Simulation summary

- InAlP2 (P-4m2) with S on 6.25% of the P sites (1.4×10²¹ cm⁻³), ordered alloy, periodic array of neutral dopants, at the undoped r2SCAN lattice, no spin-orbit coupling: LAK on r2SCAN geometries (remark: not checked against measurements; the Fermi level is uncertain; the sampled k-points may miss some valleys) E_F − E_C 0.348 eV
- O-doped InN (P63mc, 6.25% of N sites substituted, 2.0×10²¹ cm⁻³), periodically doped with neutral impurities, r2SCAN cell parameters from before doping, excluding SOC: HSE06 on r2SCAN geometries (remark: not checked against measurements) E_F − E_C 2.127 eV
- β-Ga2O3 (C2/m) with 8.33% Ta occupancy of the Ga sublattice (N_Ta = 3.2×10²¹ cm⁻³), ordered array of neutral impurities, 6 nearest-neighbor O, pure host's r2SCAN lattice, local symmetry C_s, spin-orbit coupling neglected: r2SCAN meta-GGA (remark: not checked against measurements; dopant states pin the Fermi level, so the carrier count is an estimate) electron Fermi energy (E_F − E_c) from the unperturbed host band structure at the same carrier concentration 1.568 eV, Fermi-level density of states N(E_F) for the same number of electrons in rigid host bands 2.8e+21 per eV per cm³
- 3C-SiC (space group F-43m) doped with 1.5×10²¹ cm⁻³ Se occupying 3.12% of the C sites, periodically doped with neutral impurities, r2SCAN cell parameters from before doping, excluding SOC: LAK on r2SCAN geometries (remark: not checked against measurements) E_F − E_C (undoped host with the same number of electrons in jellium) 0.952 eV
- BP (F-43m) with 6.25% of the B atoms replaced by Ge (2.7×10²¹ cm⁻³), periodically doped with neutral impurities, r2SCAN cell parameters from before doping, excluding SOC: TASK on r2SCAN geometries (remark: not checked against measurements) electron Fermi energy (E_F − E_c) from the unperturbed host band structure at the same carrier concentration 0.496 eV, Fermi-level density of states N(E_F) for the same number of electrons in rigid host bands 8.7e+21 per eV per cm³
- AlAs (F-43m) with S on 6.25% of the As sites (1.4×10²¹ cm⁻³), periodic array of neutral dopants, at the undoped r2SCAN lattice, no spin-orbit coupling: LAK on r2SCAN geometries (remark: not checked against measurements) E_F − E_C 0.439 eV
- heavily doped AlAs (F-43m) with 3.12% substitution of As by Te ([Te] = 6.8×10²⁰ cm⁻³), periodically doped with neutral impurities, r2SCAN cell parameters from before doping, excluding SOC: LAK on r2SCAN geometries (remark: not checked against measurements) E_F − E_C (undoped host with the same number of electrons in jellium) 0.300 eV
- Zn2SnO4 (P4122) with W on 6.25% of the Zn sites (1.5×10²¹ cm⁻³), periodic array of neutral dopants, site beside 6 O, at the undoped r2SCAN lattice, site symmetry 2, no spin-orbit coupling: TASK on r2SCAN geometries (remark: not checked against measurements) E_F − E_C (undoped host with the same number of electrons in jellium) 1.301 eV